Computed values

Ti5Co (P4/mmm)
functional: PET-OMat-S (machine-learned potential)
lowest optical phonon at the zone centre (negative if imaginary): 93.42 cm⁻¹

K2CuIrH6 (P-3m1), biaxial ε_∥ = +1%, (0001) plane
functional: MACE-MPA-0+D3(BJ) (machine-learned potential)
lowest optical phonon at the zone centre (negative if imaginary): -66.34 cm⁻¹

α-GeSe (Pnma), biaxial ε_∥ = -1.5%, (001) plane
functional: r2SCAN+rVV10
remark: doubtful
lowest optical phonon at the zone centre (negative if imaginary): 36.20 cm⁻¹

IrSb3 (Im-3)
functional: GGA-PBEsol
lowest optical phonon at the zone centre (negative if imaginary): 80.43 cm⁻¹
mean lattice thermal conductivity at 300 K: 17.51 W/(m K)
mean lattice thermal conductivity at 300 K with a single isotope of each element: 17.67 W/(m K)
experiment: thermal conductivity 9 W/(m K) (skutterudite, 300 K)

RhCu2 (C2/m)
functional: r²SCAN
lowest optical phonon at the zone centre (negative if imaginary): 107.7 cm⁻¹

InGaAl2N4 (I-4), +3% biaxial strain in the (001) plane
functional: GGA-PBEsol
lowest optical phonon at the zone centre (negative if imaginary): 179.4 cm⁻¹

Rb2BiOF5 (I4mm)
functional: SevenNet-0 (machine-learned potential)
lowest optical phonon at the zone centre (negative if imaginary): -41.38 cm⁻¹

CdSiP2 (I-42d)
functional: N12
lowest optical phonon at the zone centre (negative if imaginary): 70.88 cm⁻¹

Pt3Au2 (R-3m), strained +3% in shear between [11-20] and [0001]
functional: GGA-PBEsol
lowest optical phonon at the zone centre (negative if imaginary): 29.44 cm⁻¹

In5AlAs6 (Pmm2)
functional: GGA-PBEsol
lowest optical phonon at the zone centre (negative if imaginary): 39.44 cm⁻¹
mean lattice thermal conductivity at 300 K: 12.73 W/(m K)
mean lattice thermal conductivity at 300 K with a single isotope of each element: 12.75 W/(m K)

TaNi2Ag (P4/mmm)
functional: vdW-DF2
lowest optical phonon at the zone centre (negative if imaginary): 79.77 cm⁻¹

Y2ZrAs3 (I4/mmm)
functional: HISS
lowest optical phonon at the zone centre (negative if imaginary): 86.59 cm⁻¹

BaTa2O6 (P4/mmm)
functional: LDA
lowest optical phonon at the zone centre (negative if imaginary): 69.51 cm⁻¹

Sc3Cu2Zn (P4/mmm), +1% uniaxial strain along [110]
functional: MACE-MPA-0 (machine-learned potential)
lowest optical phonon at the zone centre (negative if imaginary): 88.15 cm⁻¹

Cu2SiSe3 (Cc)
functional: PET-OMat-S (machine-learned potential)
lowest optical phonon at the zone centre (negative if imaginary): 47.28 cm⁻¹

AgAlS2 (P3m1), -0.5% biaxial strain in the (10-10) plane
functional: GGA-PBEsol
lowest optical phonon at the zone centre (negative if imaginary): 49.75 cm⁻¹

hexagonal Mg3BN3, biaxial ε_∥ = +1.5%, (0001) plane
functional: PET-MAD-S 1.6 (machine-learned potential)
lowest optical phonon at the zone centre (negative if imaginary): 56.23 cm⁻¹

MgO (P3m1), lattice fixed to that of ZnO
functional: r²SCAN
lowest optical phonon at the zone centre (negative if imaginary): 84.73 cm⁻¹

Pb4CdSTe4 (R-3m), under 4 GPa pressure
functional: CHGNet 0.3.0 (machine-learned potential)
lowest optical phonon at the zone centre (negative if imaginary): 21.35 cm⁻¹

β-Si3N4, strained +3.38% in shear between [0001] and [11-20]
functional: PET-OMAD-S (machine-learned potential)
lowest optical phonon at the zone centre (negative if imaginary): 170.8 cm⁻¹

ordered Mg0.25Cd0.75Te (Pmm2), strained +3.6% in shear between [001] and [010]
functional: HISS
lowest optical phonon at the zone centre (negative if imaginary): 36.68 cm⁻¹

MoCu4 (R-3m)
functional: r²SCAN
lowest optical phonon at the zone centre (negative if imaginary): 68.81 cm⁻¹

La2Cu2Sn (Cmmm)
functional: GGA-PBEsol
lowest optical phonon at the zone centre (negative if imaginary): 72.93 cm⁻¹
electron-phonon coupling constant λ: 0.800
electrons' mean free path at 300 K: 2.675 nm

NiPt2Au9 (C2/m), biaxial ε_∥ = +3%, (001) plane
functional: EAM (force field)
lowest optical phonon at the zone centre (negative if imaginary): 40.41 cm⁻¹